[HSE06] Ga vacancy with added H near the interface of amorphous SiO2 on β-Ga2O3(-201), 2.5 Å on the β-Ga2O3 side of interface 1 (remark: one site in one model; this method missed its lab check): isotropic 17O hyperfine parameter at the most spin-polarized atom in charge state +2 = -43.9 MHz
[ωB97M-V//r²SCAN+rVV10] amorphous HfO2 with 6.7 F per nm², ligand transfer F* + HI → I* + HF, which hands I to a top Hf atom (originally bonded to 5 F and 1 O), 1.19 nm² cell (remark: r2SCAN+rVV10 missed its lab check on barriers; a more strongly bound state lies off this path; one patch of a glass that a learned potential made; the barrier may be largely the molecule's release from another site; the products lie above the transition state; the saddle covers only part of the step; the surface is metastable, as it has a lower form): largest cumulative energy rise from any state to a later one on the reaction and desorption pathway = 0.85 eV
[r2SCAN] indium gallium oxide (amorphous, 2 In per 1 Ga), O atom (of a hydroxyl; neighbours In at 2.09 Å (which has 6 O), In at 2.32 Å (6 O), In at 2.39 Å (7 O); H at 0.986 Å; 0.99 Å from the defect) at interstitial H (charge -1; as a hydroxyl; nearest metals In at 2.1 Å, In at 2.4 Å, In at 2.4 Å, In at 2.7 Å and In at 2.8 Å) (remark: not checked against measurements; a learned potential made the glass; the structure isn't a minimum in HSE06; it may ionize in a larger cell; metals trap two of the electrons, and in HSE06 such forms are almost never as stable as charge +1; without the cell's charged background, about 0.2 eV higher per unit of positive charge; with the core hole its sign may differ): O 1s BE shift (initial state only) vs. mean O BE of the defect-free film = 0.64 eV, ΔEB(O 1s, initial state) with respect to the same site in the defect-free cell = 1.00 eV
[r²SCAN with a full core hole] amorphous indium gallium zinc oxide with an atomic ratio of In:Ga:Zn = 1:3:2, O atom (of a hydroxyl; neighbours Ga at 1.88 Å (which has 4 O), In at 2.14 Å (5 O); H at 1.007 Å; 1.01 Å from the defect) at interstitial H (charge +1; as a hydroxyl; nearest metals Ga at 2.4 Å, In at 2.7 Å, In at 2.7 Å, Ga at 3.0 Å and Zn at 3.3 Å), spectrum broadened by 1 eV, photon energies calibrated using the experimental ZnO peak (remark: such values missed their lab check; a learned potential made the glass): O K-edge absorption threshold (taken at a cross-section of 0.25 Mb) = 533.45 eV, centroid energy of the O K-edge absorption spectrum between 528 and 548 eV = 539.72 eV, O K-edge NEXAFS peak position (1st of 3) = 534.5 eV, O K-edge absorption peak energy (2nd of 3 peaks) = 537.7 eV, E_peak (O K-edge absorption, peak 3 of 3) = 539.6 eV